Simulation summary

[DFT-LDA] Ga2O3 (gallium oxide), thin (100)-oriented layer, thickness ≈ 12 Å, In substituted for the outermost Ga: IP = 7.18 eV
[DFT-LDA] (11-20) trigonal Ge2SbAuTe5 surface (space group P3m1), 4.2 Å thin film: IP = 4.52 eV
[GGA-PBE] (1 0 0) orthorhombic ordered Ge0.25Si0.75 surface (space group Fmm2), 7.8-Å-thick slab passivated with hydrogen: IP = 4.81 eV
[r2SCAN meta-GGA] (0 1 0) monoclinic ZnHgBeTe3 surface (space group Cm), 8.5 Å thin film: IP = 5.41 eV
[LAK] tetragonal AlTaO4 (aluminum tantalate) (space group I41md), (1 1 0) face, 9.2 Å thin film: IP = 8.37 eV
[PBE+SOC] matlockite (PbFCl), (1 0 0) face, 6.1 Å thin film: IP = 6.44 eV
[RPBE] (1 1 0) anatase-type zirconia surface, 5.6 Å thin film: IP = 6.53 eV
[DFT-LDA] 1T-platinum disulfide (space group P-3m1), 2D sheet, 4L: IP = 5.68 eV